Simulation summary

Within r2SCAN+U, K3Mg2MnF9 (P-3m1) is found to have a formation energy per atom of -3.40 eV atom⁻¹.

Within r2SCAN, GdAl intermetallic (Cmcm, #63) is found to have a formation energy per atom of -0.44 eV atom⁻¹.

LaOSe (I4/mmm) was studied in r2SCAN, where its formation energy per atom equals -2.83 eV atom⁻¹.

La₂MnAl₃ intermetallic (R3̄m, #166) was studied in r2SCAN, where its formation energy per atom equals -0.45 eV atom⁻¹.

Within r2SCAN+rVV10, barium silver iodide (Ba₆AgI₅) (C2/m, #12) is found to have a formation energy per atom of -1.36 eV atom⁻¹.

Within r2SCAN, bismuth magnesium indium oxide (BiMg₂InO₆) (R3, #146) is found to have a formation energy per atom of -1.99 eV atom⁻¹.

Within r2SCAN+rVV10, TlAgOsCl6 (C2) is found to have a formation energy per atom of -0.77 eV atom⁻¹.

Within r2SCAN, RbPmF4 (Pnma) is found to have a formation energy per atom of -3.99 eV atom⁻¹.

Within r2SCAN+rVV10, chromium tantalum telluride (CrTa₂Te₆) (C2/m, #12) is found to have a formation energy per atom of -0.39 eV atom⁻¹.

La6Ag3N (P21/c) was studied in r2SCAN, where its formation energy per atom equals -0.41 eV atom⁻¹.

Within r2SCAN+rVV10, copper technetium iodide (Cu₂TcI₆) (R3̄, #148) is found to have a formation energy per atom of -0.18 eV atom⁻¹.

RbNb₃O₆(TeO₃)₂ (Pbcm, #57) was studied in r2SCAN, where its formation energy per atom equals -2.28 eV atom⁻¹.

Within r2SCAN, KPdCr2O8 (P-3) is found to have a formation energy per atom of -1.58 eV atom⁻¹.

Fe₆Co intermetallic (I4/mmm, #139) was studied in r2SCAN, where its formation energy per atom equals -0.08 eV atom⁻¹.

Within r2SCAN+rVV10, manganese antimonide (MnSb₄) (C2/m, #12) is found to have a formation energy per atom of 0.00 eV atom⁻¹.

Within r2SCAN+rVV10, tantalum telluride (TaTe₃) (Cmcm, #63) is found to have a formation energy per atom of -0.33 eV atom⁻¹.